Calculated properties

## Ce3IrI3 in I4_132
r2SCAN+rVV10 results
electron occupation of the 5p subshell per iodine atom: 5.2
I 5p-band center vs. EF (occupied states): -4.52 eV